[BEEF-vdW] Sc5As4Se in I4/m: density of states within about 0.2 eV of the Fermi level = 0.233 states/eV per atom
[hybrid DFT (HSE06)] rhombohedral Cd2ZnS2Se in R3: calculated widest gap near the Fermi level = 1.936 eV, calculated gap between filled and empty levels = 1.936 eV
[DFT (r2SCAN)] A15 Mo3Al in Pm-3n, substitutional Ru on the Mo site (Ru_{Mo}), 1/24 substitution: lattice constant a = 4.940 Å, mean distance from the doped site to its 14 nearest neighbours = 2.870 Å, change in volume per atom = -0.381 %
[DFT (r2SCAN)] tetragonal rubidium hexabromotellurate in I4/m: lattice constant a = 7.601 Å, lattice constant c = 11.12 Å
[DFT (r2SCAN)] tetragonal La2AuZn4Al3 in P-4m2, neutral missing Al atom (v_{Al}) (5-fold site), pure-element reservoirs, 30-atom supercell: defect formation energy = 1.57 eV
[hybrid DFT (HSE06)] monoclinic Nb4W3 (010) surface in Cm, 8.0 Å thin film: density of states within about 0.2 eV of the Fermi level = 0.685 states/eV per atom
[DFT (LDA)] monoclinic Nb6Mo5Al in C2/m, substitutional Zr on the Nb site (Zr_{Nb}) (next to 2 Al, 6 Mo and 6 Nb), 1/12 substitution (remark: doubtful: it includes the strain energy of another functional's geometry): substitution energy = 0.12 eV
[MS-B86bl] monoclinic MgSnSi2O6 (001) surface in C2/c, 10.3 Å thin film: electron affinity = 2.56 eV
[optPBE-vdW] Y2FeCo3 in P63/mmc, (10-10) surface, 8.8 Å film: work function = 3.12 eV
[hybrid DFT (HSE06)] monoclinic Pt3Ni5GeSi3 in Pm, neutral missing Si atom (v_{Si}) (next to 6 Ni and 3 Pt), pure-element reservoirs, 24-atom supercell (remark: doubtful: it includes the strain energy of another functional's geometry): defect formation energy = 3.09 eV
[MACE-MPA-0 (machine-learned potential)] monoclinic TiTa2W8 in C2/m: energy of formation = -0.08 eV/atom
[r2SCAN-L] rhombohedral Yb2Pd3Ir in R-3m (remark: 4f levels left out): calculated band gap = 0.00 eV
[HISS] HfVS2Se2 in C2/m, sheet, 1 layer: calculated band gap = 0.00 eV
[N12-SX] SnSi3 in Imm2, (010) surface, 6.6 Å film, hydrogen-capped: ionization energy = 4.74 eV
[WC] cubic NbW2Mo (110) surface in Fm-3m, 11.2 Å thin film: density of states within about 0.2 eV of the Fermi level = 0.711 states/eV per atom
[r2SCAN+rVV10] MgY2GeO6 in R-3, (11-20) surface, 8.1 Å film: ionization energy = 6.63 eV
[hybrid DFT (HSE06)] tetragonal Au3InSb2 in I4/mmm: calculated band gap = 0.00 eV
[DFT (r2SCAN)] orthorhombic AgCuSbS4 in Imma, neutral missing Ag atom (v_{Ag}), simulation box of 28 atoms: mean outward shift of the defect site's first shell of neighbours = -0.083 Å, largest shift of a host atom = 0.164 Å
[DFT (r2SCAN)] Pt7Cu5 in Pmm2, neutral Cu vacancy (next to 6 Cu and 6 Pt), 36-atom cell, Cu-rich: defect formation energy = 1.10 eV
[DFT (r2SCAN)] orthorhombic ScLuS3 in Pnma: volume = 21.4 Å³/atom
[DFT (r2SCAN)] tetragonal MgLa4Cu in P4/mmm: lattice constant a = 3.782 Å, lattice constant c = 12.98 Å
[DFT (PBEsol)] hexagonal Ti5Sn3O in P63/mcm, neutral O interstitial (O_{i}), pure-element reservoirs, 36-atom supercell: defect formation energy = -2.24 eV
[SevenNet-0 (machine-learned potential)] Mn2Pd4InSn in R-3m, neutral Sn-on-Pd antisite (next to 1 In, 4 Mn and 3 Sn), 32-atom cell, from the pure elements: defect formation energy = 1.44 eV
[hybrid DFT (HSE06)] trigonal Co2NiAl3 in P3m1 (remark: doubtful: it includes the strain energy of another functional's geometry): energy of formation = -0.20 eV/atom